Simulation summary

| crystal | system | theory | remark | result |
|---|---|---|---|---|
| monoclinic HfO₂ | carbon on the oxygen site paired with zirconium on the hafnium site, charge +4, at a 3-fold site of O, C1 symmetry, atom: the defect's C, with 2 O, 1 Zr and 1 Hf as neighbours | r²SCAN | - | Einstein frequency along the stiffest axis (all other atoms fixed) 1074 cm⁻¹; Einstein-oscillator wavenumber ν̃_E for one atom vibrating along its second-stiffest axis in an otherwise rigid lattice 992 cm⁻¹; ν̃_E (softest axis, all other atoms fixed) 507 cm⁻¹ |
| low-density amorphous structure of InGaZnO₄ at 4.75 grams per cubic centimetre | Ga atom (bonded to 4 O; 2.21 Å from the defect) at interstitial H (charge +1; as a hydroxyl; nearest metals Ga at 2.2 Å, Zn at 2.3 Å, Zn at 2.4 Å, In at 3.1 Å and Ga at 3.1 Å) | r²SCAN | not checked against measurements; a learned potential made the glass; includes a lasting rearrangement of the glass; without the cell's charged background, about 0.2 eV higher per unit of positive charge; with the core hole its sign may differ | ΔEB(Ga 1s, initial state) with respect to the pristine-film Ga average 0.47 eV; initial-state Ga 1s core-level shift (CLS) from the same atom's binding energy in the pristine structure 0.35 eV |